Simulation summary

r2SCAN meta-GGA predicts that GaInCu₂O₄ [C2/m, No. 12] has a mean distance from the Ga site to its 6 nearest neighbours of 2.017 Å.